Computed values

Q: What does PET-OMat-S (machine-learned potential) give for ordered Ta0.5Nb0.5 in P4/mmm?
A: The total energy minus that of the P4/nmm configuration in which 25% of pairs are unlike is 4.619 meV atom⁻¹.